PBEsol ΔSCF on r2SCAN+rVV10 geometries predicts that a surface Mg atom (bonded to 5 O, and to O of the adsorbate; 0.1 Å above the adsorbate-free surface's top heavy atom) beside intact adsorbed hexafluoroacetylacetone (enol) on pristine MgO(100) (coverage 0.71 per nm²) (remark: its lab check passed, but had no case like this; at best metastable, as a reacted form is lower; a bond of the surface opens) has a ΔBE(Mg 2p3/2) vs. the substrate peak of 0.61 eV.